Simulation summary

Calculations on TaCo2Ni (I-4m2, tetragonal) with DFT-HSE06 yield an average DOS within approximately ±0.2 eV of the Fermi level of 0.303 states/eV per atom, a spin polarization ratio near the Fermi energy of -17.94 % and a largest on-site spin moment of 1.780 μB.

With DFT-HSE06, we obtain for Pd2Bi (P-62m, hexagonal) (remark: doubtful: it includes the strain energy of another functional's geometry) a formation energy from the elements of -0.41 eV atom⁻¹.

Calculations on Fe3Co7 (P-6m2, hexagonal) with DFT-r2SCAN yield a cell length a of 2.477 Å and a c of 20.97 Å.

With DFT-PBEsol, we obtain for In2Ga2AlAs5 (I-4m2) a lowest zone-center optical phonon frequency (negative if imaginary) of 45.73 cm-1.